We ran PBEsol on Sn_{Rh}× in RuRhZnSn in F-43m, #216 (32-atom supercell, referenced to the pure elements) and found that its defect formation energy is 2.98 eV.
We ran r2SCAN+SOC on the (10-10) surface of Y3PdAl5 in P-62m (18.1 Å film) and found that its calculated band gap is 0.00 eV.
We ran r2SCAN on MnFe₂Co(11-20) in P-6m2, #187 (d_slab = 7.3 Å) and found that its density of states within about 0.2 eV of the Fermi level is 0.705 states/eV per atom, its spin polarisation near the Fermi level is -64.81 % and its largest spin moment on one atom is 4.221 μB.
We ran LDA on Cl_{Se} (site 2 of 7) in GeGa₄Se₇ in Pc, #7 (1 out of 28) (remark: doubtful: it includes the strain energy of another functional's geometry) and found that its substitution energy is 0.63 eV.
We ran PET-OMat-S (machine-learned potential) on Sc₃RhGaAl₂Sn₂(010) in Amm2, #38 (d_slab = 6.0 Å) and found that its surface energy is 0.99 J/m².
When MgGaNO(100) in Pca2₁, #29 (d_slab = 11.2 Å) is calculated with HSE06, the mean distance to the nearest neighbour is 1.897 Å, the distance between the film's outermost nuclei is 9.462 Å and the shortest distance between two atoms is 1.789 Å.
We ran r2SCAN on Cu₂HgGeSSe₃(010) in Cm, #8 (d_slab = 4.0 Å) and found that its electron affinity is 4.58 eV.
We ran optB88-vdW on IrNi2CuAl4 in Pmm2 and found that its density of states within about 0.4 eV of the Fermi level is 0.320 states/eV per atom.